According to DFT-PBEsol, a single Ru adatom on two layers of pseudomorphic Ni on Cu(100) (remark: the added element's arrangement is assumed) has a d$_{min}$(adatom–Ni) at the saddle point of the lowest-energy hopping path of 2.20 Å, a transition-state height above the clean surface's topmost atom, for the lowest-barrier hop of 1.57 Å, a Bader charge in the transition state (TS) of the easiest hop of 0.07 e and a Hirshfeld spin moment (absolute value) of the diffusing adatom at the top of the lowest hopping barrier of 2.27 Bohr magnetons. According to HSE06 + one-dimensional multiphonon theory, B on Ga's site next to a vacancy of Ga in wurtzite GaN (space group P63mc) (net spin 2 μB at charge -1 and 1 μB at charge -2) (remark: from an extrapolated curve; other routes probably dominate; such values missed their lab check badly, and real capture can be far faster) has a direct MPE hole capture cross section at 300 K (initial charge -2) of 8.8e-21 cm², a direct MPE hole capture cross section at 150 K (initial charge -2) of 4.4e-21 cm², a direct MPE hole capture cross section at 450 K (initial charge -2) of 3.4e-20 cm², a hole trapping coefficient at 300 K via direct multiphonon emission, trap charge state -2 prior to capture of 8.9e-14 cm³/s and a local Arrhenius activation energy of the cross-section for capturing a hole at charge -2, near 300 K of 0.06 eV. According to DFT-r2SCAN, a free-standing 0.81 nm diameter [110] nanowire of CoSi (space group P213) (30 atoms per repeat, as Co15Si15) (remark: this method missed its lab check on elements' work functions; magnetic here, unlike the bulk, perhaps spuriously) has a workfunction ϕ of 4.56 eV. According to rev-vdW-DF2//r²SCAN+rVV10, thiophene adsorbed on amorphous HfO2 with 6.7 OH per nm² (coverage 0.84 per nm², intact) (remark: not checked against measurements; one small patch, and a learned potential made the glass) has an adsorption energy (negative if bound) of -0.63 eV. At the DFT-PBEsol level, Mg$_2$Ir$_5$SiB$_2$ (space group P4/mbm) (DFT-r2SCAN optimised crystal structure) shows a v$_F$ (Fermi-surface average) of 7.85 ×10⁵ m/s. According to rev-vdW-DF2//r²SCAN+rVV10, the etch step *Re + *F → ReF(g) (the Re is an adatom, and takes F from the terrace) on Re(0001) with 1.0 F/nm² on the terrace (1.05 nm² surface cell) (remark: not checked against measurements) has a ΔE to the adsorbed final state, prior to desorption of -1.04 eV. At the r²SCAN+rVV10 level, the O-on-Se substitutional defect in suspended monolayer 2H-WSe$_2$ subjected to 2% equibiaxial tension shows a q at E$_F$ = E$_{VBM}$ + E$_g$/2 of 0.00 e. At the r²SCAN+rVV10 level, Au_6 on clean ZrN(100) (not reacted with the substrate) (remark: this method missed its lab check; a larger cell may hold a lower, longer shape; the program warned about an electronic state) shows an energy of the heaped or upright form less the flat-lying form of 0.79 eV. At the DFT-PBEsol level, wurtzite Al$_{0.75}$Sc$_{0.25}$N doped with Zr (6.25% of cation sites), charge-compensated by cation vacancies (2.08% of cation sites) (σ = 0, Al$_{32}$Sc$_{12}$Zr$_3$N$_{48}$ SQS (one configuration), lowest path found for P reversal of 48 f.u., no constraint on the path) (remark: not checked against measurements) shows a barrier height for polarization switching of 46.7 meV per formula unit. According to ωB97M-V//ωB97X-D3(BJ), the gas-phase dissociative ionization e⁻ + InMe(O2CH) → In(O2CH)⁺ + CH3 + 2 e⁻ (remark: not checked against measurements) has a thermochemical reaction threshold ΔE(0 K) of 9.84 eV. According to DD-PBE0 on HSE06 geometries, an Au$_{Si}$ center in β-trisilicon tetranitride (space group P6$_3$/m) (charge 0, spin 1/2, about C1 symmetry, nucleus: Si with 4 N at 1.69 to 1.74 Å, 1.69 Å from the atom with the most spin, the higher in isotropic coupling's size of 2 such) (remark: the ground state is unsure) has an integrated spin magnetization in the atom's Voronoi volume of 0.006 electrons. At the r²SCAN-D4//ωB97X-D3(BJ) level, the gas-phase dissociative electron attachment e⁻ + Ge(OH)4 → Ge(OH)3⁻ + OH (remark: not checked against measurements) shows a thermochemical reaction threshold ΔE(0 K) of 1.90 eV.